| formula | case | functional | Wiberg bond order from Cu to the ligand's thiol S | smallest Cu–O(water) Wiberg bond index (WBI) | highest WBI among the Cu–H2O bonds |
|---|---|---|---|---|---|
| [Cu(C2H2O2S)(H2O)2]⁻(aq) | distorted T-shaped, singlet, ligand bound by 1 thiol S; ligand, in any protonation state: thioglycolate | ωB97M-V/SMD//B3LYP-D4 with no outer waters | 0.44 | 0.06 | 0.13 |